First-principles data

At the r2SCAN with HSE06 band edges level, TiGe2/GaAs (100) (remark: this method failed a lab check: a barrier's change between two contacts on one III–V crystal; this method failed a lab check: a barrier's change between two nitrides or other such compounds on Si or Ge) shows a ΦBn of 0.47 eV and a ΦBp of 0.75 eV.
At the r2SCAN+rVV10 with HSE06 band edges level, I-42d CdSnP2(110) on P-4m2 InGaAs2(100) [zincblende (110)] (remark: not checked against measurements) shows a valence-band edge of CdSnP2 above that of InGaAs2 of -0.48 eV and a conduction-band edge of CdSnP2 above that of InGaAs2 of 0.16 eV.